the reaction Ru(EtCp)2* → Ru(cyclo[C(CHCH3)CHCHCHCH])(EtCp)* + H* on Ru(0001) precovered with 5.0 O per nm², 1.59 nm² cell; harmonic transition-state theory on RPBE//rev-vdW-DF2 (remark: the barrier may be too high, as the path starts above the reactants' lowest state; may be too fast, as any rise to the separated fragments isn't counted; the reactant is unbound in this method, so this means little); log10 of the forward rate coefficient in s⁻¹ at 200 °C: 4.3; log10 of the forward rate coefficient in s⁻¹ at 300 °C: 5.8; log10 of the forward rate coefficient in s⁻¹ at 400 °C: 6.9